Simulation summary

- trigonal W2VSe4S2 (P3m1): r²SCAN with spin–orbit coupling MAE per unit volume -0.089 MJ/m³, magnetocrystalline anisotropy energy -0.10 meV per magnetic atom, spin contribution to the magnetization 0.07 T
- triclinic GaAu3Cu (P-1): r²SCAN Cu 3d partial density of states at the Fermi level per eV per Cu atom 0.11, Au 5d partial density of states at the Fermi level per eV per Au atom 0.095, Ga 4s partial density of states at the Fermi level per eV per Ga atom 0.13, Ga 4p partial density of states at the Fermi level per eV per Ga atom 0.40